Simulation summary

formula	space group	system	theory	remark	result
decomposition of adsorbed (CH3)2NNH2 to adsorbed N(CH3)2 and adsorbed NH2 on Rh(111) with 9.9 preadsorbed F atoms per nm²	-	in-plane cell area 1.01 nm²	RPBE//rev-vdW-DF2	the barrier may be too high, as the path starts above the reactants' lowest state	activation barrier relative to the adsorbed reactant 1.74 eV; ΔE_TS relative to the clean surface (gas-phase reference for both) -0.09 eV
InGaZnO4 (R3m) with Ti on 4% of the Zn sites (4.9×10²⁰ cm⁻³)	-	crystal with Ga and Zn in separate layers, periodic array of neutral dopants, at the undoped r2SCAN lattice, no spin-orbit coupling	TASK on r2SCAN geometries	not checked against measurements	doping-induced valence band edge shift (aligned at the host cores) -0.031 eV; VBM spectral weight 83 %; Ti-projected weight of the valence-band edge 0.1 %; conduction-band shift ΔE_c relative to the undoped crystal, aligned at the host cores -0.051 eV; remaining spectral weight at the bottom of the conduction band 99 %; CBM weight on Ti 0.2 %
InGaZnO4	P2/m	Ga on Zn's site next to a vacancy of In, with its cations ordered, on the In site with 6 O neighbours at a mean 2.19 Å, net spin 1 μB at charge +1 and 2 μB at charge 0, in a metastable form at charge +1	HISS	may be a broken-symmetry spin state; one charge is never the lowest (negative U); the same atoms are lower as another defect; such values missed their lab check	vertical optical emission energy, conduction band to defect, charge +1 before capture 1.38 eV; vertical absorption energy for exciting a valence band electron to the defect at charge +1 2.67 eV
Re	P6_3/mmc, No. 194	freestanding (0001) thin film (t = 1.12 nm), 5 atomic layers thick, [1-100] transport direction, T = 300 K	RPBE on rescaled r2SCAN geometries	not checked against measurements	width-normalized ballistic conductance at ΔE_F = -0.2 eV 17.2 G₀/nm; width-normalized ballistic conductance at ΔE_F = -0.1 eV 17.8 G₀/nm; width-normalized ballistic conductance at ΔE_F = +0.1 eV 18.5 G₀/nm; width-normalized ballistic conductance at ΔE_F = +0.2 eV 18.7 G₀/nm